First-principles data

formula; symmetry; system; theory; result
Cs3K3TeS2Se3; R3; -; HISS; "elastic constant C44 7.74 GPa; highest zone-centre vibration of the computed cell 394.4 cm⁻¹; Poisson's ratio (Hill average) 0.285; longitudinal speed of sound in a polycrystal 2.730 km/s; transverse speed of sound in a polycrystal 1.496 km/s; elastic Debye temperature 144.9 K"
Ca2Sn3O8; C2/m; -1% uniaxial deformation along [010]; rigid-ion Morse (force field); volume 13.9 Å³/atom